{"compound": "Al3 Co2 Si1", "space_group": "Fd3̄m, #227", "system": "Cᵢ⁰ defect, relative to the pure elements, supercell of 24 atoms", "method": "AM05", "remark": "doubtful: it includes the strain energy of another functional's geometry", "energy of formation [eV]": 2.62}
{"compound": "α-Y₂Si₂O₇", "system": "V_O⁰ defect (site 10 of 14), relative to the pure elements, supercell of 44 atoms", "method": "r²SCAN", "energy of formation [eV]": 6.23}
{"compound": "O3 Os1 Pb1", "space_group": "I4₁/amd, #141", "system": "V_Os⁰ defect, relative to the pure elements, supercell of 40 atoms", "method": "r²SCAN", "remark": "doubtful", "energy of formation [eV]": 2.64}
{"compound": "Mn1 O6 Ti2 Zn1", "space_group": "R3, #146", "system": "V_O⁰ defect (site 2 of 2), relative to the pure elements, supercell of 40 atoms", "method": "GGA-PBEsol", "energy of formation [eV]": 5.39}
{"compound": "Ba2 Mn1 O6 Re1", "space_group": "I4/mmm, #139", "system": "V_O⁰ defect (site 1 of 2), relative to the pure elements, supercell of 30 atoms", "method": "r²SCAN", "remark": "doubtful: it includes the strain energy of another functional's geometry", "energy of formation [eV]": 4.44}
{"compound": "Bi3 Sb1 Y4", "space_group": "P2/c, #13", "system": "V_Bi⁰ defect (site 1 of 3), relative to the pure elements, supercell of 32 atoms", "method": "r²SCAN+D3(BJ)-ATM", "energy of formation [eV]": 3.29}
{"compound": "B4 Ga1 P4 Sb1", "space_group": "I4̄, #82", "system": "V_P⁰ defect, relative to the pure elements, supercell of 30 atoms", "method": "GGA-PBEsol", "energy of formation [eV]": 4.50}
{"compound": "Au1 I1 N2 Sr4", "space_group": "R3̄m, #166", "system": "V_Sr⁰ defect (site 2 of 2), relative to the pure elements, supercell of 32 atoms", "method": "r²SCAN+D3(BJ)", "remark": "doubtful: it includes the strain energy of another functional's geometry", "energy of formation [eV]": 4.37}
{"compound": "Ge6 S1 Se4 Te1", "space_group": "P3m1, #156", "system": "S_Se⁰ defect (site 2 of 4), relative to the pure elements, supercell of 36 atoms", "method": "optB86b-vdW", "remark": "doubtful: it includes the strain energy of another functional's geometry", "energy of formation [eV]": -0.20}
{"compound": "Ba1 Ca3 Se4", "space_group": "P6₃/mmc, #194", "system": "V_Se⁰ defect (next to 3 Ba and 3 Ca), relative to the pure elements, supercell of 48 atoms", "method": "LDA", "remark": "doubtful: it includes the strain energy of another functional's geometry", "energy of formation [eV]": 5.23}
{"compound": "Ta4W3Mo4", "space_group": "C2/m", "system": "neutral W vacancy (next to 3 Mo, 3 Ta and 2 W), 44-atom cell, from the pure elements", "method": "r²SCAN+D3(BJ)-ATM", "energy of formation [eV]": 4.32}
{"compound": "Zn8SSeTe6", "space_group": "Pmm2", "system": "neutral Te vacancy (site 1 of 3), 32-atom cell, from the pure elements", "method": "r²SCAN+D3(BJ)", "energy of formation [eV]": 3.47}
{"compound": "Ag1 Al1 Co1 Ti1", "space_group": "P4mm, #99", "system": "V_Ag⁰ defect, relative to the pure elements, supercell of 32 atoms", "method": "PET-OMat-S (machine-learned potential)", "energy of formation [eV]": 1.14}
{"compound": "Bi4 Sb2 Se1 Te8", "space_group": "P3m1, #156", "system": "Sbᵢ⁰ defect, relative to the pure elements, supercell of 45 atoms", "method": "r²SCAN", "remark": "doubtful: it includes the strain energy of another functional's geometry", "energy of formation [eV]": 2.56}
{"compound": "Br4 In1 Rb1 Tl2", "space_group": "P2/m, #10", "system": "V_Tl⁰ defect (site 2 of 2), relative to the pure elements, supercell of 32 atoms", "method": "mBEEF", "remark": "doubtful: it includes the strain energy of another functional's geometry", "energy of formation [eV]": 1.61}
{"compound": "Al2 In3 N5", "space_group": "R3̄m, #166", "system": "V_In⁰ defect (site 1 of 2), relative to the pure elements, supercell of 40 atoms", "method": "GGA-PBEsol", "remark": "doubtful", "energy of formation [eV]": 3.98}
{"compound": "Au1 Cu5", "space_group": "Cmmm, #65", "system": "V_Cu⁰ defect (site 1 of 3), 36-atom cell, Au-rich growth conditions", "method": "GGA-PBEsol", "energy of formation [eV]": 0.83}
{"compound": "Ge3 N8 Zr3", "space_group": "Imm2, #44", "system": "V_N⁰ defect (next to 3 Ge and 1 Zr), relative to the pure elements, supercell of 28 atoms", "method": "GGA-PBEsol", "energy of formation [eV]": 1.52}
{"compound": "Ba4RhO6", "space_group": "I4/mmm", "system": "neutral O vacancy (next to 6 Ba), 33-atom cell, from the pure elements", "method": "HSE", "remark": "doubtful: it includes the strain energy of another functional's geometry", "energy of formation [eV]": 2.60}
{"compound": "Ni5 Sn5 Ta4", "space_group": "I4̄, #82", "system": "Arᵢ⁰ defect, relative to the pure elements, supercell of 28 atoms", "method": "r²SCAN", "energy of formation [eV]": 4.21}
{"compound": "Ag3 Ca4 Mg1", "space_group": "P4/mmm, #123", "system": "Ag_Mg⁰ defect, relative to the pure elements, supercell of 32 atoms", "method": "MACE-MPA-0 (machine-learned potential)", "energy of formation [eV]": -0.66}
{"compound": "As5 Ga5 In2 P2", "space_group": "Cm, #8", "system": "V_In⁰ defect (next to 1 As and 3 P), relative to the pure elements, supercell of 42 atoms", "method": "r²SCAN", "energy of formation [eV]": 4.38}
{"compound": "Cu1 Fe1 Pt6", "space_group": "Fm3̄m, #225", "system": "Fe_Cu⁰ defect, relative to the pure elements, supercell of 32 atoms", "method": "SevenNet-l3i5 (machine-learned potential)", "remark": "not the ground state", "energy of formation [eV]": 0.06}
{"compound": "Ge8 Nb1 Ti3", "space_group": "C222, #21", "system": "V_Ti⁰ defect (site 2 of 2), relative to the pure elements, supercell of 24 atoms", "method": "r²SCAN+SOC", "remark": "doubtful: it includes the strain energy of another functional's geometry", "energy of formation [eV]": 3.26}
{"compound": "Ga6 In1 Sb7", "space_group": "P1, #1", "system": "V_Sb⁰ defect (site 4 of 4), relative to the pure elements, supercell of 28 atoms", "method": "HSE", "remark": "doubtful: it includes the strain energy of another functional's geometry", "energy of formation [eV]": 3.04}
{"compound": "Al12 Mo2 Nb1 Ti1", "space_group": "I4/mmm, #139", "system": "Mo_Al⁰ defect (next to 8 Al, 2 Nb and 2 Ti), relative to the pure elements, supercell of 32 atoms", "method": "HSE", "remark": "doubtful: it includes the strain energy of another functional's geometry", "energy of formation [eV]": 1.64}
{"compound": "MgSnFeF6", "space_group": "C2", "system": "neutral O interstitial, 27-atom cell, from the pure elements", "method": "r²SCAN+rVV10", "remark": "doubtful: it includes the strain energy of another functional's geometry", "energy of formation [eV]": -2.12}
{"compound": "Hf2Pt9Ga", "space_group": "P4/mmm", "system": "neutral Ga-on-Pt antisite (site 2 of 4), 24-atom cell, from the pure elements", "method": "r²SCAN", "energy of formation [eV]": 1.06}
{"compound": "S5 Se1 Zn6", "space_group": "C2, #5", "system": "Se_S⁰ defect (site 1 of 3), relative to the pure elements, supercell of 36 atoms", "method": "LDA", "remark": "doubtful: it includes the strain energy of another functional's geometry", "energy of formation [eV]": 0.38}
{"compound": "Ca1 In1 Mg1", "space_group": "P31m, #157", "system": "Arᵢ⁰ defect, relative to the pure elements, supercell of 27 atoms", "method": "BEEF-vdW", "remark": "doubtful: it includes the strain energy of another functional's geometry", "energy of formation [eV]": 3.84}
{"compound": "Ba1 P2 Pd8", "space_group": "C2/m, #12", "system": "V_Pd⁰ defect (site 3 of 4), relative to the pure elements, supercell of 33 atoms", "method": "GGA-PBEsol", "energy of formation [eV]": 1.51}
{"compound": "Al5 As7 In2", "space_group": "Cm, #8", "system": "In_As⁰ defect (site 7 of 7), relative to the pure elements, supercell of 42 atoms", "method": "PET-OMat-S (machine-learned potential)", "energy of formation [eV]": 2.95}